[LAK on r2SCAN geometries] amorphous InGaZnO4, In atom (bonded to 5 O; 2.99 Å from the defect) at interstitial H (charge +1; as a hydroxyl; nearest metals Ga at 2.3 Å, Zn at 2.6 Å, In at 2.8 Å, In at 2.9 Å and In at 3.0 Å) (remark: such values missed their lab check, which had only other elements; a learned potential made the glass; includes a lasting rearrangement of the glass): C_Q (e²qQ/h) of ¹¹⁵In = 231 MHz
[r2SCAN] amorphous form of In₂O₃, In atom (bonded to 6 O; 2.79 Å from the defect) at interstitial H (charge -1; as a hydroxyl; nearest metals In at 2.6 Å, In at 2.7 Å, In at 2.8 Å, In at 2.9 Å and In at 2.9 Å) (remark: such values missed their lab check, which had only other elements; a learned potential made the glass; it may ionize in a larger cell; metals trap two of the electrons, and in HSE06 such forms are almost never as stable as charge +1; includes a lasting rearrangement of the glass): C_Q (e²qQ/h) of ¹¹⁵In = 178 MHz, EFG asymmetry parameter η = 0.24
[HSE06 on r2SCAN geometries] a-In-Ga-O (cation ratio In:Ga = 3:1), In atom (bonded to 6 O; 3.01 Å from the defect) at interstitial H (charge -1; as a hydroxyl; nearest metals Ga at 2.4 Å, Ga at 2.5 Å, In at 2.7 Å, Ga at 2.8 Å and In at 3.0 Å) (remark: such values missed their lab check, which had only other elements; a learned potential made the glass; it may ionize in a larger cell; metals trap two of the electrons, and in HSE06 such forms are almost never as stable as charge +1; includes a lasting rearrangement of the glass): C_Q (e²qQ/h) of ¹¹⁵In = 226 MHz
[HSE06 on r2SCAN geometries] amorphous In-Ga-Zn-O (In:Ga:Zn = 3:1:1), In atom (bonded to 5 O; 3.17 Å from the defect) at an O vacancy holding one H (charge +1; as H on metal; the missing O was bonded to 3 In and 1 Ga; nearest metals Ga at 1.7 Å, In at 2.3 Å, In at 2.6 Å, In at 2.7 Å and In at 3.3 Å) (remark: such values missed their lab check, which had only other elements; a learned potential made the glass): C_Q (e²qQ/h) of ¹¹⁵In = 242 MHz
[r2SCAN] amorphous In-Ga-Zn-O (In:Ga:Zn = 2:1:2), In atom (bonded to 5 O at 2.08 to 2.28 Å), defect-free, quenched sample 2 (remark: such values missed their lab check, which had only other elements; a learned potential made the glass): C_Q (e²qQ/h) of ¹¹⁵In = -233 MHz, EFG asymmetry parameter η = 0.85
[HSE06 on r2SCAN geometries] amorphous In-Zn oxide (In:Zn = 5:1), In atom (bonded to 6 O; 2.63 Å from the defect) at interstitial H (charge +1; as a hydroxyl; nearest metals In at 2.4 Å, In at 2.5 Å, In at 2.6 Å, In at 2.8 Å and In at 3.3 Å) (remark: such values missed their lab check, which had only other elements; a learned potential made the glass): C_Q (e²qQ/h) of ¹¹⁵In = 311 MHz
[r2SCAN with semicore states] amorphous In-Ga-Zn oxide (In:Ga:Zn = 10:1:1), In atom (bonded to 6 O at 2.10 to 2.46 Å), defect-free, quenched sample 1 (remark: such values missed their lab check, which had only other elements; a learned potential made the glass; the sign means little, as η is near 1): C_Q (e²qQ/h) of ¹¹⁵In = 196 MHz
[LAK on r2SCAN geometries] a-In-Zn-O (cation ratio In:Zn = 1:1), In atom (bonded to 6 O; 2.59 Å from the defect) at interstitial H (charge +1; as a hydroxyl; nearest metals In at 2.3 Å, Zn at 2.5 Å, In at 2.6 Å, In at 2.6 Å and In at 2.9 Å) (remark: such values missed their lab check, which had only other elements; a learned potential made the glass): C_Q (e²qQ/h) of ¹¹⁵In = -192 MHz
[LAK on r2SCAN geometries] amorphous In-Ga-Zn-O (In:Ga:Zn = 5:1:6), In atom (bonded to 6 O at 2.18 to 2.24 Å), defect-free, quenched sample 2 (remark: such values missed their lab check, which had only other elements; a learned potential made the glass): C_Q (e²qQ/h) of ¹¹⁵In = 111 MHz
[r2SCAN] a-In-Zn-O (cation ratio In:Zn = 1:2), In atom (bonded to 5 O; 3.11 Å from the defect) at an O vacancy (charge 0; the missing O was bonded to 3 In and 1 Zn; nearest metals In at 1.2 Å, Zn at 2.1 Å, In at 2.3 Å, In at 3.1 Å and In at 3.2 Å) (remark: such values missed their lab check, which had only other elements; a learned potential made the glass; the structure isn't a minimum in HSE06): C_Q (e²qQ/h) of ¹¹⁵In = 186 MHz, EFG asymmetry parameter η = 0.56
[r2SCAN] amorphous In-Ga-Zn oxide (In:Ga:Zn = 2:1:1), In atom (bonded to 6 O; 3.44 Å from the defect) at an O vacancy holding one H (charge -1; as H on metal; the missing O was bonded to 1 In, 1 Ga and 1 Zn; nearest metals In at 2.2 Å, In at 2.6 Å, Ga at 3.3 Å, Zn at 3.6 Å and Ga at 3.8 Å) (remark: such values missed their lab check, which had only other elements; a learned potential made the glass; it may ionize in a larger cell; metals trap two of the electrons, and in HSE06 such forms are almost never as stable as charge +1; includes a lasting rearrangement of the glass): C_Q (e²qQ/h) of ¹¹⁵In = -137 MHz, EFG asymmetry parameter η = 0.46
[r2SCAN with semicore states] a-In-Zn-O (cation ratio In:Zn = 2:1), In atom (bonded to 6 O at 2.09 to 2.33 Å), defect-free, quenched sample 2 (remark: such values missed their lab check, which had only other elements; a learned potential made the glass): C_Q (e²qQ/h) of ¹¹⁵In = -139 MHz
[HSE06 on r2SCAN geometries] amorphous In-Ga oxide (In:Ga = 1:1), In atom (with a share of the trapped electrons; neighbours O at 2.12, 2.14 and 2.16 Å; H at 2.11 Å; nearest metal In at 2.83 Å; 2.11 Å from the defect) at an O vacancy holding one H (charge -1; as H on metal; the missing O was bonded to 2 In and 1 Ga; nearest metals Ga at 1.7 Å, In at 2.3 Å, In at 2.4 Å, Ga at 3.1 Å and In at 3.2 Å) (remark: such values missed their lab check, which had only other elements; a learned potential made the glass; metals trap two of the electrons, and in HSE06 such forms are almost never as stable as charge +1; the sign means little, as η is near 1): C_Q (e²qQ/h) of ¹¹⁵In = -286 MHz, EFG asymmetry parameter η = 0.98
[LAK on r2SCAN geometries] a-In-Ga-O (cation ratio In:Ga = 2:1), In atom (with a share of the trapped electrons; neighbours O at 2.14, 2.19, 2.31 and 2.36 Å; nearest metal In at 2.84 Å; 1.7 Å from the defect) at an O vacancy (charge 0; the missing O was bonded to 2 In and 1 Ga; nearest metals In at 1.7 Å, In at 1.7 Å, Ga at 2.6 Å, Ga at 3.1 Å and Ga at 3.3 Å) (remark: such values missed their lab check, which had only other elements; a learned potential made the glass; it may ionize in a larger cell): C_Q (e²qQ/h) of ¹¹⁵In = -312 MHz, EFG asymmetry parameter η = 0.28
[r2SCAN with semicore states] amorphous In-Ga-Zn oxide (In:Ga:Zn = 4:2:3), In atom (bonded to 5 O at 2.07 to 2.27 Å), defect-free, quenched sample 4 (remark: such values missed their lab check, which had only other elements; a learned potential made the glass): C_Q (e²qQ/h) of ¹¹⁵In = 228 MHz
[LAK on r2SCAN geometries] amorphous In-Ga-Zn-O (In:Ga:Zn = 3:1:2), In atom (bonded to 5 O at 2.09 to 2.31 Å), defect-free, quenched sample 2 (remark: such values missed their lab check, which had only other elements; a learned potential made the glass): C_Q (e²qQ/h) of ¹¹⁵In = -206 MHz
[LAK on r2SCAN geometries] a-In-Zn-O (cation ratio In:Zn = 1:3), In atom (bonded to 5 O; to 6 O without the defect; 2.81 Å from the defect) at an O vacancy (charge +2; the missing O was bonded to 2 In and 2 Zn; nearest metals In at 1.6 Å, Zn at 2.8 Å, In at 2.8 Å, Zn at 3.2 Å and Zn at 3.2 Å) (remark: such values missed their lab check, which had only other elements; a learned potential made the glass; includes a lasting rearrangement of the glass): C_Q (e²qQ/h) of ¹¹⁵In = -152 MHz
[LAK on r2SCAN geometries] amorphous In-Ga-Zn-O (In:Ga:Zn = 4:1:1), In atom (bonded to 5 O at 2.02 to 2.29 Å), defect-free, quenched sample 1 (remark: such values missed their lab check, which had only other elements; a learned potential made the glass): C_Q (e²qQ/h) of ¹¹⁵In = -241 MHz